DFT results

Formula  Symmetry  System  Functional  Result
orthorhombic SnCdZn2O4  Amm2  -  PBE  volume per atom 16.0 Å³ per atom
orthorhombic Pb2SSe  Amm2  -  LDA (VWN)  hole effective mass mh* harmonically averaged over directions 0.212 m0
monoclinic InAlSb2  Cm  under biaxial strain of -0.75% in the (010) plane  optB88-vdW  hole effective mass mh* harmonically averaged over directions 0.120 m0
BaSrZr2O6  P4/mmm  +3.6% biaxial strain in the (001) plane  PET-OMat-S+D3(BJ) (machine-learned potential)  strain energy per atom 36.95 meV per atom; average in-plane stress (tensile positive) 10.44 GPa